DFT results

| Compound | Space group | System | Method | Result |
|---|---|---|---|---|
| As2Cr2Cu | P3m1 | - | r²SCAN+rVV10 | highest magnetic moment on any atom 3.46 Bohr magnetons; magnetization 0.97 T; abs(P(E_F)) 100 %; FM stabilisation energy against the most favourable competing order 36 meV per magnetic atom |
| CCrTa | P4/nmm | - | r2SCAN | highest magnetic moment on any atom 1.86 Bohr magnetons; magnetization 0.00 T; abs(P(E_F)) 0.00 %; FM stabilisation energy against the most favourable competing order -169 meV per magnetic atom |
| Se3Si2 | C2/m | - | r²SCAN+rVV10 | magnetic moment per atom 0.00 μ_B/atom |
| Au10F8Zn3 | P2/m | no spin | r2SCAN | ΔH_f -1.23 eV/atom |
| G-La2O7Si2 | P21/c | - | r2SCAN | clamped-ion permittivity ε_∞ computed with the r2SCAN functional 3.20 |
| SiTe3 | Cc | - | r²SCAN+rVV10 | theoretical minimum direct energy gap 0.99 eV |
| ScAg3Sb2 | P4mm | - | r²SCAN+rVV10 | density of states at the Fermi energy 0.25 per eV per atom |
| Mg3Fe2CuGe3 | P4/nmm | - | r2SCAN | volume per atom 16.1 A^3/atom |